Calculated properties

We ran r2SCAN meta-GGA on Nb5Si3 (P63/mcm) and found that its colour CIELAB (L*) is 79, its colour CIELAB (a*) is 0.00, its colour CIELAB (b*) is 6 and its colour CIELAB (C*) is 6.